Task: estimate the HSE06 result for the Zr_Al-H_i associate in wurtzite AlN (P6_3mc) (charge +1, spin 1/2, about Cs symmetry, nucleus: Al with 4 N at 1.88 to 1.90 Å, 3.92 Å from the atom with the most spin, mean of 2 alike) (remark: this charge is never the stable one; the isotropic part lacks core polarization).
Answer: smallest-magnitude principal value of the ²⁷Al hyperfine tensor 22.0 MHz, ²⁷Al principal hyperfine constant Aii (middle in magnitude) 22.0 MHz and largest-magnitude principal component of A(²⁷Al) 31.5 MHz